Relaxed structures from a DFT study of these cases:
- a 2-atom W cluster on bare hexagonal La2O3(0001)
- a single W adatom on bare hexagonal La2O3(0001)
- a 3-atom W cluster on bare hexagonal La2O3(0001)
- a 4-atom W cluster on bare hexagonal La2O3(0001)
- a 5-atom W cluster on bare hexagonal La2O3(0001)
- a 6-atom W cluster on bare hexagonal La2O3(0001)

They can include metastable forms and reference structures, such as a clean host or a free molecule. Learned potentials proposed many of the starting structures, and made any amorphous part.

A slab (La36O54W), relaxed in r2SCAN+rVV10 with the first 45 atoms held:
91
Lattice="11.7859 0 0 -5.893 10.2069 0 0 0 28.8" pbc="T T F"
O 1.963 1.133 2
O 5.892 1.133 2
O 9.821 1.133 2
O -0.001 4.536 2
O 3.928 4.536 2
O 7.856 4.536 2
O -1.965 7.938 2
O 1.963 7.938 2
O 5.892 7.938 2
La -0.001 2.267 2.603
La 3.928 2.267 2.603
La 7.856 2.267 2.603
La -1.965 5.67 2.603
La 1.963 5.67 2.603
La 5.892 5.67 2.603
La -3.93 9.072 2.603
La -0.001 9.072 2.603
La 3.928 9.072 2.603
O 3.928 -0.001 4.106
O 7.856 -0.001 4.106
O 11.785 -0.001 4.106
O 1.963 3.401 4.106
O 5.892 3.401 4.106
O 9.821 3.401 4.106
O -0.001 6.804 4.106
O 3.928 6.804 4.106
O 7.856 6.804 4.106
La 1.963 1.133 5.585
La 5.892 1.133 5.585
La 9.821 1.133 5.585
La -0.001 4.536 5.585
La 3.928 4.536 5.585
La 7.856 4.536 5.585
La -1.965 7.938 5.585
La 1.963 7.938 5.585
La 5.892 7.938 5.585
O -0.001 2.267 6.241
O 3.928 2.267 6.241
O 7.856 2.267 6.241
O -1.965 5.67 6.241
O 1.963 5.67 6.241
O 5.892 5.67 6.241
O -3.93 9.072 6.241
O -0.001 9.072 6.241
O 3.928 9.072 6.241
O 5.937 1.152 8.039
O 9.776 1.152 8.039
O 0.033 4.554 7.991
O 3.893 4.554 7.99
O -1.966 7.984 8.021
O 5.893 7.984 8.021
O 1.963 1.133 8.084
O 7.856 4.466 8.058
O 1.964 7.843 8.057
La 7.856 2.234 8.713
La -0.016 2.287 8.688
La 3.942 2.287 8.688
La 1.963 5.602 8.696
La -1.958 5.702 8.655
La 5.884 5.702 8.655
La -3.93 9.056 8.731
La 0.011 9.077 8.701
La 3.915 9.079 8.7
O 7.856 6.784 9.999
O 1.964 9.851 10.143
O 4.142 0.138 10.16
O 11.57 0.137 10.159
O 1.964 3.383 10.197
O -1.741 3.599 10.234
O 5.669 3.599 10.233
O -0.3 6.707 10.348
O 4.228 6.703 10.351
La 7.857 4.412 11.284
La 1.964 1.314 11.632
La 5.783 1.05 11.718
La 9.93 1.049 11.718
O 7.857 2.071 11.681
La -0.066 4.564 11.805
La 3.994 4.565 11.805
La -2.042 7.903 11.754
La 5.969 7.902 11.754
La 1.963 7.996 11.772
O -3.93 9.227 11.792
O 1.963 5.672 12.193
O 0.018 2.313 12.391
O 3.91 2.313 12.392
O -0.043 9.033 12.399
O 3.969 9.032 12.399
O -2.132 5.663 12.954
O 6.06 5.663 12.955
W 7.857 5.801 13.525

A slab (La36O54W), relaxed in PBEsol with the first 45 atoms held:
91
Lattice="11.7859 0 0 -5.893 10.2069 0 0 0 28.8" pbc="T T F"
O 1.963 1.133 2
O 5.892 1.133 2
O 9.821 1.133 2
O -0.001 4.536 2
O 3.928 4.536 2
O 7.856 4.536 2
O -1.965 7.938 2
O 1.963 7.938 2
O 5.892 7.938 2
La -0.001 2.267 2.603
La 3.928 2.267 2.603
La 7.856 2.267 2.603
La -1.965 5.67 2.603
La 1.963 5.67 2.603
La 5.892 5.67 2.603
La -3.93 9.072 2.603
La -0.001 9.072 2.603
La 3.928 9.072 2.603
O 3.928 -0.001 4.106
O 7.856 -0.001 4.106
O 11.785 -0.001 4.106
O 1.963 3.401 4.106
O 5.892 3.401 4.106
O 9.821 3.401 4.106
O -0.001 6.804 4.106
O 3.928 6.804 4.106
O 7.856 6.804 4.106
La 1.963 1.133 5.585
La 5.892 1.133 5.585
La 9.821 1.133 5.585
La -0.001 4.536 5.585
La 3.928 4.536 5.585
La 7.856 4.536 5.585
La -1.965 7.938 5.585
La 1.963 7.938 5.585
La 5.892 7.938 5.585
O -0.001 2.267 6.241
O 3.928 2.267 6.241
O 7.856 2.267 6.241
O -1.965 5.67 6.241
O 1.963 5.67 6.241
O 5.892 5.67 6.241
O -3.93 9.072 6.241
O -0.001 9.072 6.241
O 3.928 9.072 6.241
O 5.942 1.154 8.005
O 9.771 1.154 8.005
O 7.856 4.463 8.018
O 0.035 4.554 7.968
O 3.892 4.554 7.968
O 1.963 7.835 8.034
O -1.963 7.991 7.996
O 5.889 7.991 7.997
O 1.963 1.128 8.062
La 1.963 5.591 8.65
La -1.969 5.706 8.627
La 5.896 5.706 8.627
La 7.856 2.244 8.672
La -0.017 2.282 8.653
La 3.944 2.282 8.652
La -3.93 9.042 8.698
La 0.012 9.09 8.665
La 3.914 9.089 8.665
O 7.857 6.769 9.924
O 4.183 0.169 10.101
O 11.529 0.169 10.101
O 1.964 3.367 10.135
O 1.963 9.814 10.096
O -1.746 3.615 10.192
O 5.673 3.615 10.192
O -0.378 6.682 10.331
O 4.304 6.683 10.331
La 7.856 4.396 11.226
La 1.963 1.329 11.55
O 7.856 2.06 11.585
O -3.93 9.226 11.631
La 5.772 1.051 11.654
La 9.941 1.051 11.654
La -0.069 4.569 11.715
La 3.995 4.569 11.714
La -2.042 7.898 11.686
La 5.968 7.898 11.687
La 1.963 8.023 11.718
O 1.963 5.688 12.048
O 0.026 2.318 12.305
O 3.901 2.318 12.305
O -0.044 9.04 12.325
O 3.971 9.04 12.325
O -2.143 5.671 12.894
O 6.069 5.671 12.894
W 7.856 5.826 13.445

A slab (La36O54W), relaxed in rev-vdW-DF2 with the first 45 atoms held:
91
Lattice="11.7859 0 0 -5.893 10.2069 0 0 0 28.8" pbc="T T F"
O 1.963 1.133 2
O 5.892 1.133 2
O 9.821 1.133 2
O -0.001 4.536 2
O 3.928 4.536 2
O 7.856 4.536 2
O -1.965 7.938 2
O 1.963 7.938 2
O 5.892 7.938 2
La -0.001 2.267 2.603
La 3.928 2.267 2.603
La 7.856 2.267 2.603
La -1.965 5.67 2.603
La 1.963 5.67 2.603
La 5.892 5.67 2.603
La -3.93 9.072 2.603
La -0.001 9.072 2.603
La 3.928 9.072 2.603
O 3.928 -0.001 4.106
O 7.856 -0.001 4.106
O 11.785 -0.001 4.106
O 1.963 3.401 4.106
O 5.892 3.401 4.106
O 9.821 3.401 4.106
O -0.001 6.804 4.106
O 3.928 6.804 4.106
O 7.856 6.804 4.106
La 1.963 1.133 5.585
La 5.892 1.133 5.585
La 9.821 1.133 5.585
La -0.001 4.536 5.585
La 3.928 4.536 5.585
La 7.856 4.536 5.585
La -1.965 7.938 5.585
La 1.963 7.938 5.585
La 5.892 7.938 5.585
O -0.001 2.267 6.241
O 3.928 2.267 6.241
O 7.856 2.267 6.241
O -1.965 5.67 6.241
O 1.963 5.67 6.241
O 5.892 5.67 6.241
O -3.93 9.072 6.241
O -0.001 9.072 6.241
O 3.928 9.072 6.241
O 5.936 1.151 8.043
O 9.777 1.151 8.042
O 0.032 4.553 7.998
O 3.895 4.553 7.998
O -1.965 7.984 8.028
O 5.892 7.984 8.028
O 1.963 1.134 8.087
O 7.856 4.47 8.059
O 1.963 7.846 8.06
La 7.856 2.239 8.715
La -0.017 2.285 8.698
La 3.943 2.285 8.698
La 1.963 5.604 8.702
La -1.958 5.702 8.668
La 5.885 5.701 8.668
La -3.93 9.055 8.736
La 0.013 9.079 8.712
La 3.914 9.079 8.712
O 7.856 6.788 10.023
O 4.141 0.142 10.177
O 11.571 0.142 10.176
O 1.963 3.387 10.222
O -1.747 3.593 10.25
O 5.674 3.593 10.25
O 1.963 9.848 10.162
O -0.291 6.699 10.365
O 4.218 6.698 10.366
La 7.856 4.4 11.317
La 5.78 1.047 11.749
La 9.933 1.047 11.75
La 1.964 1.316 11.668
O 7.857 2.071 11.742
La -0.062 4.564 11.827
La 3.989 4.564 11.827
La -2.047 7.902 11.782
La 5.974 7.901 11.783
La 1.963 7.993 11.805
O -3.93 9.233 11.85
O 1.963 5.672 12.247
O 0.016 2.315 12.432
O 3.911 2.315 12.432
O -0.047 9.029 12.435
O 3.973 9.029 12.435
O -2.134 5.661 12.993
O 6.061 5.661 12.993
W 7.857 5.81 13.57

A slab (La36O54W2), relaxed in r2SCAN+rVV10 with the first 45 atoms held:
92
Lattice="11.7859 0 0 -5.893 10.2069 0 0 0 28.8" pbc="T T F"
O 1.963 1.133 2
O 5.892 1.133 2
O 9.821 1.133 2
O -0.001 4.536 2
O 3.928 4.536 2
O 7.856 4.536 2
O -1.965 7.938 2
O 1.963 7.938 2
O 5.892 7.938 2
La -0.001 2.267 2.603
La 3.928 2.267 2.603
La 7.856 2.267 2.603
La -1.965 5.67 2.603
La 1.963 5.67 2.603
La 5.892 5.67 2.603
La -3.93 9.072 2.603
La -0.001 9.072 2.603
La 3.928 9.072 2.603
O 3.928 -0.001 4.106
O 7.856 -0.001 4.106
O 11.785 -0.001 4.106
O 1.963 3.401 4.106
O 5.892 3.401 4.106
O 9.821 3.401 4.106
O -0.001 6.804 4.106
O 3.928 6.804 4.106
O 7.856 6.804 4.106
La 1.963 1.133 5.585
La 5.892 1.133 5.585
La 9.821 1.133 5.585
La -0.001 4.536 5.585
La 3.928 4.536 5.585
La 7.856 4.536 5.585
La -1.965 7.938 5.585
La 1.963 7.938 5.585
La 5.892 7.938 5.585
O -0.001 2.267 6.241
O 3.928 2.267 6.241
O 7.856 2.267 6.241
O -1.965 5.67 6.241
O 1.963 5.67 6.241
O 5.892 5.67 6.241
O -3.93 9.072 6.241
O -0.001 9.072 6.241
O 3.928 9.072 6.241
O 1.964 1.145 8.02
O 5.89 1.134 8.027
O 9.822 1.134 8.025
O 0.011 4.542 7.983
O 3.916 4.542 7.983
O -1.946 7.961 8.012
O 5.873 7.961 8.013
O 7.857 4.507 8.133
O 1.964 7.896 8.097
La 7.856 2.187 8.658
La 0.013 2.289 8.689
La 3.913 2.289 8.688
La 1.963 5.609 8.719
La -1.925 5.702 8.657
La 5.852 5.702 8.658
La -3.929 9.077 8.689
La 0.003 9.085 8.712
La 3.924 9.085 8.711
O 1.963 10.177 10.046
O 1.963 3.389 10.14
O -3.929 6.897 10.113
O -0.006 0.067 10.173
O 3.931 0.063 10.175
O -1.848 3.488 10.202
O 5.776 3.491 10.202
O -0.099 6.634 10.265
O 4.027 6.635 10.267
La 7.858 4.391 11.268
La 1.965 1.278 11.645
La 5.832 1.104 11.681
La 9.884 1.105 11.682
La 1.965 7.893 11.669
La -0.08 4.583 11.814
La 4.011 4.582 11.813
La -2.013 7.926 11.753
La 5.941 7.925 11.754
O 7.857 2.225 12.048
O 0.032 9.055 12.192
O 3.896 9.056 12.192
O -0.013 2.312 12.324
O 3.943 2.312 12.322
O 1.965 5.652 12.308
O -3.929 9.313 12.441
O -2.142 5.582 12.669
O 6.071 5.582 12.669
W 7.857 6.089 13.581
W -3.931 8.173 14.149

A slab (La36O54W2), relaxed in r2SCAN+rVV10 with the first 45 atoms held:
92
Lattice="11.7859 0 0 -5.893 10.2069 0 0 0 28.8" pbc="T T F"
O 1.963 1.133 2
O 5.892 1.133 2
O 9.821 1.133 2
O -0.001 4.536 2
O 3.928 4.536 2
O 7.856 4.536 2
O -1.965 7.938 2
O 1.963 7.938 2
O 5.892 7.938 2
La -0.001 2.267 2.603
La 3.928 2.267 2.603
La 7.856 2.267 2.603
La -1.965 5.67 2.603
La 1.963 5.67 2.603
La 5.892 5.67 2.603
La -3.93 9.072 2.603
La -0.001 9.072 2.603
La 3.928 9.072 2.603
O 3.928 -0.001 4.106
O 7.856 -0.001 4.106
O 11.785 -0.001 4.106
O 1.963 3.401 4.106
O 5.892 3.401 4.106
O 9.821 3.401 4.106
O -0.001 6.804 4.106
O 3.928 6.804 4.106
O 7.856 6.804 4.106
La 1.963 1.133 5.585
La 5.892 1.133 5.585
La 9.821 1.133 5.585
La -0.001 4.536 5.585
La 3.928 4.536 5.585
La 7.856 4.536 5.585
La -1.965 7.938 5.585
La 1.963 7.938 5.585
La 5.892 7.938 5.585
O -0.001 2.267 6.241
O 3.928 2.267 6.241
O 7.856 2.267 6.241
O -1.965 5.67 6.241
O 1.963 5.67 6.241
O 5.892 5.67 6.241
O -3.93 9.072 6.241
O -0.001 9.072 6.241
O 3.928 9.072 6.241
O 1.977 1.141 8.034
O 5.892 1.133 8.009
O 9.808 1.14 8.035
O -0.001 4.504 8.034
O 3.928 4.535 8.009
O 7.857 4.536 8.009
O 5.892 7.923 8.035
O -1.993 7.954 8.034
O 1.991 7.954 8.035
La 0 2.233 8.675
La 3.957 2.284 8.698
La 7.827 2.284 8.698
La 5.892 5.635 8.698
La -1.956 5.675 8.676
La 1.955 5.674 8.676
La -3.958 9.089 8.675
La -0.001 9.062 8.676
La 3.957 9.088 8.675
O 0 6.804 10.025
O 0.001 0 10.051
O 3.986 0.038 10.212
O 7.796 0.04 10.213
O 2.026 3.432 10.212
O 5.893 3.402 10.153
O 9.757 3.431 10.214
O 3.933 6.732 10.213
O 7.85 6.733 10.213
La -0.002 4.449 11.583
La -2.042 7.982 11.584
La 2.037 7.981 11.582
La 5.891 1.091 11.748
La 1.993 1.151 11.666
La 9.788 1.152 11.666
La 3.89 4.558 11.748
La 7.891 4.557 11.748
La 5.891 7.902 11.666
O -0.002 2.208 12.193
O -3.981 9.101 12.193
O 3.978 9.102 12.19
O 3.952 2.281 12.302
O 7.831 2.281 12.305
O 5.891 5.642 12.305
O -1.831 5.747 12.357
O 1.829 5.747 12.357
O -0.001 8.917 12.358
W 0 6.803 13.56
W -0.001 6.802 15.689

A slab (La36O54W2), relaxed in PBEsol with the first 45 atoms held:
92
Lattice="11.7859 0 0 -5.893 10.2069 0 0 0 28.8" pbc="T T F"
O 1.963 1.133 2
O 5.892 1.133 2
O 9.821 1.133 2
O -0.001 4.536 2
O 3.928 4.536 2
O 7.856 4.536 2
O -1.965 7.938 2
O 1.963 7.938 2
O 5.892 7.938 2
La -0.001 2.267 2.603
La 3.928 2.267 2.603
La 7.856 2.267 2.603
La -1.965 5.67 2.603
La 1.963 5.67 2.603
La 5.892 5.67 2.603
La -3.93 9.072 2.603
La -0.001 9.072 2.603
La 3.928 9.072 2.603
O 3.928 -0.001 4.106
O 7.856 -0.001 4.106
O 11.785 -0.001 4.106
O 1.963 3.401 4.106
O 5.892 3.401 4.106
O 9.821 3.401 4.106
O -0.001 6.804 4.106
O 3.928 6.804 4.106
O 7.856 6.804 4.106
La 1.963 1.133 5.585
La 5.892 1.133 5.585
La 9.821 1.133 5.585
La -0.001 4.536 5.585
La 3.928 4.536 5.585
La 7.856 4.536 5.585
La -1.965 7.938 5.585
La 1.963 7.938 5.585
La 5.892 7.938 5.585
O -0.001 2.267 6.241
O 3.928 2.267 6.241
O 7.856 2.267 6.241
O -1.965 5.67 6.241
O 1.963 5.67 6.241
O 5.892 5.67 6.241
O -3.93 9.072 6.241
O -0.001 9.072 6.241
O 3.928 9.072 6.241
O 1.963 1.141 7.983
O 5.89 1.139 7.997
O 9.823 1.139 7.997
O 0.01 4.542 7.955
O 3.917 4.542 7.955
O -1.945 7.965 7.985
O 5.872 7.965 7.986
O 7.856 4.504 8.098
O 1.964 7.887 8.073
La 7.856 2.183 8.626
La -1.931 5.703 8.627
La 5.857 5.702 8.627
La 0.02 2.289 8.653
La 3.907 2.289 8.653
La 1.963 5.598 8.68
La -3.93 9.076 8.651
La 0.007 9.092 8.673
La 3.92 9.092 8.672
O -3.93 6.907 10.049
O 1.963 10.17 9.95
O -0.012 0.09 10.113
O 3.938 0.09 10.113
O 1.964 3.367 10.062
O -1.847 3.51 10.162
O 5.774 3.51 10.162
O -0.118 6.611 10.226
O 4.045 6.61 10.226
La 7.856 4.368 11.211
La 5.815 1.098 11.592
La 9.898 1.098 11.592
La 1.964 1.288 11.574
La 1.963 7.881 11.574
La -0.096 4.589 11.737
La 4.022 4.589 11.737
La -2.014 7.915 11.671
La 5.94 7.914 11.671
O 7.856 2.196 11.931
O 0.034 9.05 12.076
O 3.893 9.05 12.076
O -0.014 2.314 12.232
O 3.941 2.314 12.232
O 1.963 5.651 12.202
O -3.93 9.31 12.347
O -2.143 5.594 12.601
O 6.07 5.594 12.601
W 7.856 6.108 13.48
W -3.93 8.198 14.042

A slab (La36O54W2), relaxed in rev-vdW-DF2 with the first 45 atoms held:
92
Lattice="11.7859 0 0 -5.893 10.2069 0 0 0 28.8" pbc="T T F"
O 1.963 1.133 2
O 5.892 1.133 2
O 9.821 1.133 2
O -0.001 4.536 2
O 3.928 4.536 2
O 7.856 4.536 2
O -1.965 7.938 2
O 1.963 7.938 2
O 5.892 7.938 2
La -0.001 2.267 2.603
La 3.928 2.267 2.603
La 7.856 2.267 2.603
La -1.965 5.67 2.603
La 1.963 5.67 2.603
La 5.892 5.67 2.603
La -3.93 9.072 2.603
La -0.001 9.072 2.603
La 3.928 9.072 2.603
O 3.928 -0.001 4.106
O 7.856 -0.001 4.106
O 11.785 -0.001 4.106
O 1.963 3.401 4.106
O 5.892 3.401 4.106
O 9.821 3.401 4.106
O -0.001 6.804 4.106
O 3.928 6.804 4.106
O 7.856 6.804 4.106
La 1.963 1.133 5.585
La 5.892 1.133 5.585
La 9.821 1.133 5.585
La -0.001 4.536 5.585
La 3.928 4.536 5.585
La 7.856 4.536 5.585
La -1.965 7.938 5.585
La 1.963 7.938 5.585
La 5.892 7.938 5.585
O -0.001 2.267 6.241
O 3.928 2.267 6.241
O 7.856 2.267 6.241
O -1.965 5.67 6.241
O 1.963 5.67 6.241
O 5.892 5.67 6.241
O -3.93 9.072 6.241
O -0.001 9.072 6.241
O 3.928 9.072 6.241
O 1.963 1.142 8.025
O 5.89 1.135 8.029
O 9.822 1.135 8.029
O 0.01 4.541 7.991
O 3.917 4.541 7.991
O -1.947 7.961 8.021
O 5.874 7.961 8.022
O 7.856 4.508 8.133
O 1.963 7.896 8.099
La 7.856 2.191 8.666
La 0.012 2.287 8.698
La 3.914 2.287 8.698
La 1.963 5.61 8.728
La -1.927 5.7 8.669
La 5.854 5.7 8.669
La -3.929 9.077 8.699
La 0.004 9.087 8.719
La 3.923 9.087 8.719
O -3.929 6.891 10.14
O 1.963 10.175 10.063
O -0.009 0.075 10.192
O 3.935 0.074 10.192
O 1.963 3.383 10.161
O -1.853 3.487 10.225
O 5.779 3.488 10.225
O -0.097 6.634 10.288
O 4.024 6.634 10.288
La 7.857 4.389 11.31
La 5.83 1.102 11.713
La 9.884 1.103 11.714
La 1.964 1.279 11.675
La 1.964 7.891 11.704
La -0.082 4.582 11.843
La 4.009 4.582 11.843
La -2.013 7.918 11.784
La 5.94 7.918 11.784
O 7.856 2.22 12.097
O 0.028 9.051 12.239
O 3.899 9.051 12.239
O -0.014 2.311 12.367
O 3.941 2.311 12.366
O 1.963 5.652 12.357
O -3.93 9.305 12.475
O -2.131 5.585 12.718
O 6.058 5.585 12.718
W 7.857 6.098 13.629
W -3.929 8.194 14.201

A slab (La36O54W2), relaxed in PBEsol with the first 45 atoms held:
92
Lattice="11.7859 0 0 -5.893 10.2069 0 0 0 28.8" pbc="T T F"
O 1.963 1.133 2
O 5.892 1.133 2
O 9.821 1.133 2
O -0.001 4.536 2
O 3.928 4.536 2
O 7.856 4.536 2
O -1.965 7.938 2
O 1.963 7.938 2
O 5.892 7.938 2
La -0.001 2.267 2.603
La 3.928 2.267 2.603
La 7.856 2.267 2.603
La -1.965 5.67 2.603
La 1.963 5.67 2.603
La 5.892 5.67 2.603
La -3.93 9.072 2.603
La -0.001 9.072 2.603
La 3.928 9.072 2.603
O 3.928 -0.001 4.106
O 7.856 -0.001 4.106
O 11.785 -0.001 4.106
O 1.963 3.401 4.106
O 5.892 3.401 4.106
O 9.821 3.401 4.106
O -0.001 6.804 4.106
O 3.928 6.804 4.106
O 7.856 6.804 4.106
La 1.963 1.133 5.585
La 5.892 1.133 5.585
La 9.821 1.133 5.585
La -0.001 4.536 5.585
La 3.928 4.536 5.585
La 7.856 4.536 5.585
La -1.965 7.938 5.585
La 1.963 7.938 5.585
La 5.892 7.938 5.585
O -0.001 2.267 6.241
O 3.928 2.267 6.241
O 7.856 2.267 6.241
O -1.965 5.67 6.241
O 1.963 5.67 6.241
O 5.892 5.67 6.241
O -3.93 9.072 6.241
O -0.001 9.072 6.241
O 3.928 9.072 6.241
O 1.981 1.144 8.012
O 5.892 1.131 7.975
O 9.803 1.143 8.012
O -0.001 4.494 8.005
O 3.926 4.536 7.975
O 7.858 4.537 7.975
O 5.892 7.917 8.012
O -2.001 7.958 8.005
O 2 7.959 8.005
La -0.001 2.225 8.64
La -1.953 5.677 8.638
La 1.951 5.677 8.639
La -3.966 9.093 8.64
La -0.001 9.057 8.639
La 3.965 9.093 8.64
La 3.967 2.29 8.663
La 7.817 2.29 8.663
La 5.892 5.624 8.663
O 0.001 0 9.948
O -0.001 6.804 9.92
O 5.893 3.402 10.068
O 4.008 0.049 10.174
O 7.774 0.051 10.174
O 2.047 3.446 10.173
O 9.735 3.445 10.175
O 3.931 6.707 10.174
O 7.852 6.708 10.174
La -0.002 4.43 11.49
La -2.057 7.991 11.49
La 2.054 7.991 11.489
La 2.006 1.158 11.577
La 9.776 1.159 11.577
La 5.892 7.887 11.577
La 5.892 1.078 11.67
La 3.879 4.563 11.67
La 7.903 4.563 11.669
O -0.001 2.191 12.074
O -3.996 9.11 12.074
O 3.993 9.11 12.072
O 3.959 2.286 12.205
O 7.824 2.286 12.208
O 5.892 5.633 12.207
O -1.794 5.768 12.288
O 1.792 5.768 12.288
O -0.001 8.874 12.288
W -0.001 6.804 13.335
W -0.001 6.803 15.418

A slab (La36O54W2), relaxed in rev-vdW-DF2 with the first 45 atoms held:
92
Lattice="11.7859 0 0 -5.893 10.2069 0 0 0 28.8" pbc="T T F"
O 1.963 1.133 2
O 5.892 1.133 2
O 9.821 1.133 2
O -0.001 4.536 2
O 3.928 4.536 2
O 7.856 4.536 2
O -1.965 7.938 2
O 1.963 7.938 2
O 5.892 7.938 2
La -0.001 2.267 2.603
La 3.928 2.267 2.603
La 7.856 2.267 2.603
La -1.965 5.67 2.603
La 1.963 5.67 2.603
La 5.892 5.67 2.603
La -3.93 9.072 2.603
La -0.001 9.072 2.603
La 3.928 9.072 2.603
O 3.928 -0.001 4.106
O 7.856 -0.001 4.106
O 11.785 -0.001 4.106
O 1.963 3.401 4.106
O 5.892 3.401 4.106
O 9.821 3.401 4.106
O -0.001 6.804 4.106
O 3.928 6.804 4.106
O 7.856 6.804 4.106
La 1.963 1.133 5.585
La 5.892 1.133 5.585
La 9.821 1.133 5.585
La -0.001 4.536 5.585
La 3.928 4.536 5.585
La 7.856 4.536 5.585
La -1.965 7.938 5.585
La 1.963 7.938 5.585
La 5.892 7.938 5.585
O -0.001 2.267 6.241
O 3.928 2.267 6.241
O 7.856 2.267 6.241
O -1.965 5.67 6.241
O 1.963 5.67 6.241
O 5.892 5.67 6.241
O -3.93 9.072 6.241
O -0.001 9.072 6.241
O 3.928 9.072 6.241
O 1.977 1.141 8.04
O 5.892 1.133 8.016
O 9.807 1.141 8.041
O -0.001 4.504 8.039
O 3.927 4.536 8.015
O 7.856 4.536 8.015
O 5.892 7.922 8.041
O -1.993 7.954 8.039
O 1.991 7.954 8.039
La -0.001 2.233 8.685
La 3.958 2.285 8.71
La 7.826 2.285 8.71
La 5.892 5.635 8.71
La -1.957 5.675 8.684
La 1.955 5.675 8.684
La -3.959 9.089 8.685
La -0.001 9.062 8.684
La 3.957 9.089 8.685
O 0.001 0 10.072
O -0.001 6.804 10.05
O 3.993 0.042 10.238
O 7.789 0.044 10.239
O 2.033 3.437 10.238
O 5.893 3.402 10.177
O 9.749 3.436 10.239
O 3.932 6.723 10.238
O 7.851 6.725 10.239
La -0.002 4.446 11.607
La -2.044 7.983 11.608
La 2.04 7.983 11.607
La 1.995 1.153 11.701
La 9.786 1.154 11.701
La 5.892 7.899 11.701
La 5.891 1.086 11.788
La 3.886 4.56 11.789
La 7.896 4.559 11.788
O -0.002 2.207 12.237
O -3.982 9.102 12.237
O 3.979 9.102 12.234
O 3.953 2.283 12.352
O 7.83 2.283 12.355
O 5.891 5.64 12.354
O -1.818 5.755 12.438
O 1.816 5.755 12.438
O -0.001 8.902 12.438
W -0.001 6.803 13.563
W -0.001 6.803 15.654

A slab (La36O54W3), relaxed in r2SCAN+rVV10 with the first 45 atoms held:
93
Lattice="11.7859 0 0 -5.893 10.2069 0 0 0 28.8" pbc="T T F"
O 1.963 1.133 2
O 5.892 1.133 2
O 9.821 1.133 2
O -0.001 4.536 2
O 3.928 4.536 2
O 7.856 4.536 2
O -1.965 7.938 2
O 1.963 7.938 2
O 5.892 7.938 2
La -0.001 2.267 2.603
La 3.928 2.267 2.603
La 7.856 2.267 2.603
La -1.965 5.67 2.603
La 1.963 5.67 2.603
La 5.892 5.67 2.603
La -3.93 9.072 2.603
La -0.001 9.072 2.603
La 3.928 9.072 2.603
O 3.928 -0.001 4.106
O 7.856 -0.001 4.106
O 11.785 -0.001 4.106
O 1.963 3.401 4.106
O 5.892 3.401 4.106
O 9.821 3.401 4.106
O -0.001 6.804 4.106
O 3.928 6.804 4.106
O 7.856 6.804 4.106
La 1.963 1.133 5.585
La 5.892 1.133 5.585
La 9.821 1.133 5.585
La -0.001 4.536 5.585
La 3.928 4.536 5.585
La 7.856 4.536 5.585
La -1.965 7.938 5.585
La 1.963 7.938 5.585
La 5.892 7.938 5.585
O -0.001 2.267 6.241
O 3.928 2.267 6.241
O 7.856 2.267 6.241
O -1.965 5.67 6.241
O 1.963 5.67 6.241
O 5.892 5.67 6.241
O -3.93 9.072 6.241
O -0.001 9.072 6.241
O 3.928 9.072 6.241
O 1.965 1.137 8.016
O 9.808 1.132 7.979
O -0.015 4.529 8.024
O 3.917 4.516 8.015
O 7.848 4.526 7.978
O -1.962 7.938 8.015
O 1.941 7.939 8.014
O 5.932 1.159 8.077
O 5.905 7.947 8.185
La -0.026 2.259 8.687
La 3.926 2.252 8.71
La 7.91 2.298 8.719
La 5.89 5.606 8.668
La -1.985 5.651 8.686
La 1.951 5.661 8.694
La -3.84 9.122 8.665
La -0.013 9.077 8.709
La 3.872 9.101 8.669
O 3.989 0.029 9.998
O 9.811 3.398 10.123
O 11.665 0.08 10.182
O 1.902 3.352 10.183
O 3.763 6.71 10.208
O 7.864 6.66 10.18
O -0.074 6.778 10.185
O 8.037 0.008 10.256
O 5.993 3.557 10.258
La 6.057 8.035 11.233
La -0.183 4.433 11.628
La 1.944 1.226 11.692
La 5.935 1.157 11.654
La 3.9 4.564 11.746
La -1.894 7.881 11.687
La 1.974 7.9 11.749
La 9.806 1.022 11.827
La 7.753 4.582 11.824
O -3.853 9.117 11.942
O 3.966 2.249 12.163
O 0.005 9.111 12.174
O -0.06 2.22 12.316
O 7.868 2.273 12.312
O -2.035 5.645 12.315
O 1.683 5.507 12.466
O 5.851 5.928 12.509
O 4.132 8.906 12.508
W 4.543 7.157 13.664
W 2.54 5.994 14.218
W 4.069 6.882 15.863
